Calculated properties

| Crystal | Symmetry | Case | Theory | Result | experiment |
|---|---|---|---|---|---|
| monoclinic Na3NpO4(OH)2·6H2O | C2/c | - | r2SCAN shifted to the HSE06 gap + spin-orbit coupling | real part of the refractive index for E ∥ a at 589 nm 1.58; n (E ∥ b, λ = 589 nm) 1.66; RI (λ = 589 nm, ⊥ ab plane) 1.72 | - |
| orthorhombic RbAsH2 | Pmmn | - | r2SCAN | me* 0.37 m_0 | - |
| Ba3Al2N4 | Pnna | - | r2SCAN | me* 0.60 m_0 | - |
| orthorhombic BaAu2SbSe4 | I222 | - | r2SCAN+rVV10 | Au–Se nearest-neighbor distance 2.45 Å; Sb–Se nearest-neighbor distance 2.66 Å; Ba–Se nearest-neighbor distance 3.40 Å | - |
| orthorhombic Rb3Pd2O4 | Cmcm | - | r2SCAN | site-resolved magnetic moment (O) 0.12 μB | - |
| MgNb2Ru5B2 | P4/mbm | - | r2SCAN | ⟨q_Bader⟩(Mg) 1.57 e; ⟨q_Bader⟩(Nb) 1.37 e; ⟨q_Bader⟩(Ru) -0.77 e; ⟨q_Bader⟩(B) -0.24 e | - |
| monoclinic K2LiBP2O8 | P21/c | - | r2SCAN | rigidity modulus 32.7 GPa; Young modulus 82.0 GPa; Poisson's coefficient ν 0.25; D_calc 2.63 g/cm³; bulk modulus of elasticity 52.2 GPa; universal anisotropy index (5G_V/GR + KV/KR − 6) 1.0 | K2LiBP2O8 (monoclinic): density 2.632 g/cm³ (from X-ray cell) |
| rhombohedral Sr3Pt7Al2 | R-3m | - | r2SCAN | volume per atom 19.2 Å^3/atom | - |
| orthorhombic AuGe | Fddd | - | r2SCAN | absorption cross section per unit volume of a small sphere in water from 400 to 700 nm 9.2 μm²/μm³; absorption cross section per unit volume of a small sphere in water from 700 to 1350 nm 1.8 μm²/μm³ | - |
| monoclinic Cs2U2O5F2 | C2/m | - | r2SCAN+U | total magnetic moment per atom 0.00 μ_B/atom | - |
| rhombohedral Li3Tl(NO3)4 | R32 | - | HSE06 | calculated band gap 4.47 eV | - |
| monoclinic CeAgP4O12 | P21/c | - | r2SCAN+U | C11 115 GPa; C12 31.8 GPa; C13 37.0 GPa; C22 91.6 GPa; C23 16.7 GPa; C33 88.5 GPa | - |
| Co3Al4 | R-3m | - | r2SCAN | total magnetic moment per atom 0.00 μ_B/atom | - |
| Rb2PuBr6 | P4/mnc | - | r2SCAN+rVV10 | magnitude of the Pu spin magnetic moment with spin-orbit coupling 3.81 μB; total spin mag. moment incl. SO coupling 3.88 μB per formula unit | - |
| tetragonal La2RhPd3P4 | P-4m2 | - | r2SCAN | ⟨q_Bader⟩(La) 1.64 e; ⟨q_Bader⟩(Rh) -0.33 e; ⟨q_Bader⟩(Pd) -0.34 e; ⟨q_Bader⟩(P) -0.48 e | - |
| orthorhombic NiCu3 | Pnma | - | r2SCAN | EFG Vzz (Ni) -1.37 ×10²¹ V/m²; ηQ(Ni) 0.80; magnitude of the Ni quadrupole coupling constant 5.38 MHz; highest NQR transition frequency for Ni 2.96 MHz | - |
| monoclinic La2Pd2Cu | C2/m | - | r2SCAN | absorption cross section per unit volume of a small sphere in water from 400 to 700 nm 19 μm²/μm³; absorption cross section per unit volume of a small sphere in water from 700 to 1350 nm 6.1 μm²/μm³ | - |
| monoclinic Sc3SbSe2 | C2/c | - | r2SCAN | enthalpy of formation -1.57 eV atom⁻¹ | - |
| tetragonal Sr2Zn7In | P-4m2 | - | r2SCAN | bare intraband plasma frequency ħω_p 5.66 eV; lowest bare plasma energy over all polarisations 4.76 eV; lowest plasmon energy 10.80 eV; −ε1/ε2 at 633 nm 0.63; solar absorptance αs (opaque) 29 %; VLT (10 nm film) 28 % | - |
| monoclinic Na2CrF8 | C2/m | - | HSE06 | calculated band gap 2.36 eV | - |
| orthorhombic Sc3Ru2Si3 | Cmcm | - | r2SCAN | colour parameter L* 72; CIELAB a* 0.00; b* (CIELAB color) -2; colour coordinate C* (CIELAB) 2 | - |
| tetragonal Ca2Ir4Ga3Sn | P-4m2 | iridium-193 Mössbauer spectra | r2SCAN | mean isomer shift δ with respect to metallic iridium 0.34 mm/s | - |
| monoclinic BaAu(SeO3)2 | C2/c | - | r2SCAN | splitting between the top valence band and the next same-spin band 0.00 eV | - |
| tetragonal ordered AlSb0.5P0.5 | P-4m2 | - | r2SCAN+rVV10 | centre of gravity of the occupied P 3p states with respect to the top of the valence band -3.26 eV | - |
| Sc4IrBi2 | I4/mcm | - | r2SCAN | enthalpy of formation -0.86 eV atom⁻¹ | - |
| monoclinic C9H7BrN2O4 | P21 | - | r2SCAN+rVV10 | H–O nearest-neighbor distance 0.99 Å; H–N nearest-neighbor distance 1.01 Å; C–H nearest-neighbor distance 1.08 Å; C–O nearest-neighbor distance 1.22 Å; O–N nearest-neighbor distance 1.22 Å; dNN(C–C) 1.38 Å | - |
| hexagonal GeS | P63mc | - | r2SCAN+rVV10 | bulk-to-shear modulus ratio 1.64; vl 3.56 km s⁻¹; shear-wave speed cs 2.06 km s⁻¹; Debye sound velocity vD 2.29 km s⁻¹; Debye temperature (ΘD) 238 K; κph,min 0.52 W/m·K | - |
| monoclinic Tl2Hg2PaI6 | C2/m | - | r2SCAN+rVV10 | EFG Vzz (Tl) 8.25 ×10²¹ V/m²; ηQ(Tl) 0.65 | - |
| TlAlTiO4 | Imm2 | - | r2SCAN | E_above_hull 49 meV atom⁻¹; E_coh 5.84 eV atom⁻¹; D_calc 4.78 g/cm³; formation energy with SOC -2.713 eV atom⁻¹ | - |
| hexagonal Pr2Ni12As7 | P-6 | - | r2SCAN | maximum ρλ over the transport axes 55.3 ×10⁻¹⁶ Ω m² | - |
| hexagonal Fr2NaSb | P63/mmc | - | r2SCAN+rVV10 | volume per atom 47.1 Å^3/atom | - |
| SrAs2P | C2/m | - | r2SCAN | EFG Vzz (Sr) 3.83 ×10²¹ V/m²; ηQ(Sr) 0.75; magnitude of the Sr quadrupole coupling constant 28.3 MHz; highest NQR transition frequency for Sr 4.48 MHz; EFG Vzz (As) -31.4 ×10²¹ V/m²; ηQ(As) 0.55 | - |